Simulation summary

We ran r²SCAN on Sb1 Si3 Zr5 [P6₃/mcm, no. 193] and found that its real part ε1 of the complex permittivity for 633 nm light is 0.50 and its imaginary permittivity ε″ at 633 nm is 22. When As2 Eu1 O8 Sr2 [R3̄m, no. 166] is calculated with r²SCAN, the real part ε1 of the complex permittivity for 633 nm light is 3.5 and the imaginary permittivity ε″ at 633 nm is 0.32. We ran r²SCAN on La2 N5 Nb1 Ta1 [Cmc2₁, no. 36] and found that its real part ε1 of the complex permittivity for 633 nm light is 7.8 and its imaginary permittivity ε″ at 633 nm is 1.8. When Ba1 In2 Mg1 Zn1 [I4̄m2, no. 119] is calculated with r²SCAN, the real part ε1 of the complex permittivity for 633 nm light is -0.13 and the imaginary permittivity ε″ at 633 nm is 22. We ran r²SCAN on LaIrPN [P4/nmm] and found that its real part ε1 of the complex permittivity for 633 nm light is 9.8 and its imaginary permittivity ε″ at 633 nm is 12. When Ga3 Mg1 Sn4 Sr2 [P4̄m2, no. 115] is calculated with r²SCAN, the real part ε1 of the complex permittivity for 633 nm light is 7.8 and the imaginary permittivity ε″ at 633 nm is 27. When ScMgAl [P63/mmc] is calculated with r²SCAN, the real part ε1 of the complex permittivity for 633 nm light is 0.51 and the imaginary permittivity ε″ at 633 nm is 24. We ran r²SCAN on Al3 Ga2 Ir1 Sc3 [P6̄2m, no. 189] and found that its real part ε1 of the complex permittivity for 633 nm light is 9.3 and its imaginary permittivity ε″ at 633 nm is 25. We ran r2SCAN+rVV10 on Bi4 P1 Y5 [I4/m, no. 87] and found that its real part ε1 of the complex permittivity for 633 nm light is 9.3 and its imaginary permittivity ε″ at 633 nm is 12. When Ca3 Ga9 Rh2 [Immm, no. 71] is calculated with r²SCAN, the real part ε1 of the complex permittivity for 633 nm light is -1.1 and the imaginary permittivity ε″ at 633 nm is 23. When Al4 Ca2 Cu1 Ge2 [I4/mmm, no. 139] is calculated with r²SCAN, the real part ε1 of the complex permittivity for 633 nm light is 15 and the imaginary permittivity ε″ at 633 nm is 19. We ran r²SCAN on MgIn4 [I4/m] and found that its real part ε1 of the complex permittivity for 633 nm light is -42 and its imaginary permittivity ε″ at 633 nm is 15. We ran r²SCAN on Ba2Al4Ge3Si [P-4m2] and found that its real part ε1 of the complex permittivity for 633 nm light is 7.9 and its imaginary permittivity ε″ at 633 nm is 17. When Ga2 Ge3 La3 [I4cm, no. 108] is calculated with r²SCAN, the real part ε1 of the complex permittivity for 633 nm light is 4.6 and the imaginary permittivity ε″ at 633 nm is 19. We ran r²SCAN on Co3 Ni1 Ti4 [R3̄m, no. 166] and found that its real part ε1 of the complex permittivity for 633 nm light is 7.3 and its imaginary permittivity ε″ at 633 nm is 16. When Al4 Sn1 Y1 [F4̄3m, no. 216] is calculated with r²SCAN, the real part ε1 of the complex permittivity for 633 nm light is -21 and the imaginary permittivity ε″ at 633 nm is 26. We ran r²SCAN on Al2 Ir1 La8 [C2/m, no. 12] and found that its real part ε1 of the complex permittivity for 633 nm light is -5.5 and its imaginary permittivity ε″ at 633 nm is 25. When Ca4CuAg [C2/c] is calculated with r²SCAN, the real part ε1 of the complex permittivity for 633 nm light is -11 and the imaginary permittivity ε″ at 633 nm is 6.4. We ran r²SCAN on Y3Mg3Pt2Al [P-62m] and found that its real part ε1 of the complex permittivity for 633 nm light is -7.0 and its imaginary permittivity ε″ at 633 nm is 18. We ran r2SCAN+rVV10 on In1 Sb2 Te1 [P4/mmm, no. 123] and found that its real part ε1 of the complex permittivity for 633 nm light is -17 and its imaginary permittivity ε″ at 633 nm is 23. When Ge1 Ni1 Si1 Zr2 [C2/m, no. 12] is calculated with r²SCAN, the real part ε1 of the complex permittivity for 633 nm light is 4.2 and the imaginary permittivity ε″ at 633 nm is 22. We ran r²SCAN on Cr4 Fe1 Nb5 [P4/mmm, no. 123] and found that its real part ε1 of the complex permittivity for 633 nm light is 9.5 and its imaginary permittivity ε″ at 633 nm is 33. When Mg4InGa [C2/m] is calculated with r²SCAN, the real part ε1 of the complex permittivity for 633 nm light is -36 and the imaginary permittivity ε″ at 633 nm is 31. We ran r²SCAN on Al3 Ca1 Ni1 [I4mm, no. 107] and found that its real part ε1 of the complex permittivity for 633 nm light is -9.1 and its imaginary permittivity ε″ at 633 nm is 13.